Computed values

r²SCAN+U gives CoFeLi$_2$O$_4$ (P2/m, monoclinic) a calculated smallest direct gap of 1.92 eV.
r²SCAN gives the (2 1 1) surface of In$_2$Pd$_5$Zn$_2$ (P4/mmm, tetragonal) a specific surface energy of 1.25 J/m².
r²SCAN+rVV10 gives AsInS (Pnma, orthorhombic) a shear modulus of 20 GPa and a Young's modulus of 50 GPa.
r²SCAN+rVV10 predicts that Al$_2$BiInSb$_2$ (I$\bar{4}$m2, tetragonal) has an E$_{form}$ of -0.13 eV/atom.
r²SCAN+U predicts that Ba$_2$O$_5$U (Pnma, orthorhombic) has a shear modulus of 36 GPa and a Young's modulus of 93 GPa.
r²SCANh predicts that NaO$_4$Re (P$\bar{1}$, triclinic) has a calculated smallest direct gap of 5.82 eV, a theoretical density of 4.30 g/cc and an energy relative to competing phases of 12 meV per atom. Measurements on NaO4Re (I41/a) find a density of 5.24 g/cm³.
Boltzmann equation in r²SCAN+rVV10 predicts that AlCuGe$_2$P$_4$ (I$\bar{4}$, tetragonal) (temperature: 300) has a direction-averaged lattice thermal conductivity κ$_L$ at 300 K from dispersion-corrected r2SCAN of 40.1 W/(m·K), a lattice thermal conductivity along the least conductive direction at 300 K (BTE, r2SCAN) of 38.46 W/(m·K), a κ$_L$,max/κ$_L$,min at 300 K (r2SCAN, BTE) of 1.06, a mean relative phonon linewidth at 300 K (BTE, r2SCAN) of 0.68 % and a proportion of κ$_L$ due to wave-like phonon tunnelling at 300 K (Boltzmann equation, r2SCAN) of 0.24 %.
r²SCAN gives NNb$_{12}$Zr$_2$ (P4mm, tetragonal) a calculated bandgap of 0.00 eV.
r²SCAN gives C$_2$Cr$_3$Os$_7$ (P$\bar{6}$m2, hexagonal) a theoretical density of 17.49 g/cc, an energy relative to competing phases of 58 meV per atom, an atomization energy per atom of 6.82 eV/atom and an electronic density of states at the Fermi level N(E$_F$) of 0.56 per eV per atom.
phonons alone in r²SCAN, at 300 K gives Sc4O5 (I4/m) an electronic mean free path ℓ at T = 300 K calculated with r²SCAN of 5.0 nm.
HSEsol, of the electrons alone, at long wavelengths gives Be$_3$HgTe$_4$ (I$\bar{4}$2m, tetragonal) a Δn of 0.066 and an index of refraction of 2.808.
r²SCAN predicts that BaGeO$_2$ (Cmcm, orthorhombic) has a theoretical density of 5.01 g/cc, an energy relative to competing phases of 99 meV per atom and an atomization energy per atom of 5.18 eV/atom.
r²SCAN predicts that LaGa2AlN4 (P3121) has a K$_0$ of 168 GPa.
HSE06 predicts that N$_2$NbY (R3m, rhombohedral) has a calculated bandgap of 0.46 eV.
r²SCAN+rVV10 predicts that CsGaSnTe$_4$ (P4/n, tetragonal) has a V/N of 40.6 Å^3/atom.
r²SCAN gives CaNbN2 (R-3m) an E$_{form}$ of -1.37 eV/atom.